- Ga₅Nb₂Zn (space group #65), using the Hf₂ZnGa₅ cell parameters: DFT-r2SCAN lowest optical-branch frequency at the BZ center (negative for an imaginary mode) 64.59 cm^-1
- HfMoS₃Te (space group #156): rev-vdW-DF2 lowest optical-branch frequency at the BZ center (negative for an imaginary mode) 24.02 cm^-1
- Al₅CuTi₂ (space group #123): DFT-PBEsol lowest optical-branch frequency at the BZ center (negative for an imaginary mode) 58.65 cm^-1
- delafossite silver indium oxide (space group #166), -2.4% [11̄00] uniaxial strain: DFT-r2SCAN lowest optical-branch frequency at the BZ center (negative for an imaginary mode) 79.47 cm^-1
- Ir₂ZnZr (space group #123), -0.75% biaxial strain parallel to (110): PET-OMat-S (machine-learned potential) lowest optical-branch frequency at the BZ center (negative for an imaginary mode) 115.7 cm^-1
- Ge₂Si₇Sn (space group #160): DFT-r2SCAN lowest optical-branch frequency at the BZ center (negative for an imaginary mode) 55.30 cm^-1, directionally averaged lattice thermal conductivity κ_L at room temperature 40.20 W/m-K, lattice thermal conductivity perpendicular to the c axis at room temperature 50.04 W/m-K, phonon thermal conductivity along the c-axis at room temperature 20.51 W/m-K, isotropic average of the lattice thermal conductivity tensor at room temperature in the absence of isotopic disorder 45.72 W/m-K
- InZn₃Zr₂ (space group #25): DFT-PBEsol lowest optical-branch frequency at the BZ center (negative for an imaginary mode) 64.98 cm^-1
- Ti4ZnInC2 (space group P-6m2): DFT-r2SCAN lowest optical-branch frequency at the BZ center (negative for an imaginary mode) 75.58 cm^-1
- AuTa (space group #11), using the VAu cell parameters: DFT-PBEsol lowest optical-branch frequency at the BZ center (negative for an imaginary mode) 75.19 cm^-1
- HfZr3Hg2 (space group P4mm): HISS lowest optical-branch frequency at the BZ center (negative for an imaginary mode) 67.23 cm^-1
- BTi₂ (space group #166): DFT (LDA) lowest optical-branch frequency at the BZ center (negative for an imaginary mode) 259.8 cm^-1
- Fe₅Mn₃ (space group #155): DFT-r2SCAN lowest optical-branch frequency at the BZ center (negative for an imaginary mode) 78.03 cm^-1
- La₂NaO₆Ta (space group #14), +3% [100] uniaxial strain: DFT-r2SCAN lowest optical-branch frequency at the BZ center (negative for an imaginary mode) 57.15 cm^-1, average high-frequency dielectric constant 4.200, n_∞ (orientational average) 2.050
- La2YSn (space group P4/mmm): PET-OMAD-S (machine-learned potential) lowest optical-branch frequency at the BZ center (negative for an imaginary mode) 61.98 cm^-1
- BrFSn (space group #12), at 6 GPa: r²SCAN+rVV10 lowest optical-branch frequency at the BZ center (negative for an imaginary mode) -29.03 cm^-1
- Pb3CdSnS5 (space group R3m), +1% uniaxial strain along [0001], other dimensions held: DFT-PBEsol lowest optical-branch frequency at the BZ center (negative for an imaginary mode) 34.75 cm^-1